Calculated properties

Within r²SCAN, an O vacancy with added 2 H near the interface of amorphous Al2O3 on β-Ga2O3(-201) (1.1 Å into the β-Ga2O3 from interface 1) (remark: one site in one model; the passivant doesn't stay bonded at the defect; includes a wider rearrangement of the stack; the same calculation in HSE06 missed its lab check) is found to have a thermodynamic transition level ε(+4/+2) relative to the β-Ga2O3 VBM of 1.55 eV.